| formula | system | functional | remark | defect formation energy of the +2 charge state for E$_{F}$ at the valence band edge [eV] | defect formation energy of the +1 charge state for E$_{F}$ at the valence band edge [eV] |
|---|---|---|---|---|---|
| columbite-type V$_{2}$MgO$_{6}$ | point defect Mg$_{\mathrm{i}}$, in the growth that favours it most | r2SCAN with HSE06 band edges | further charges may be stable | -2.38 | 0.07 |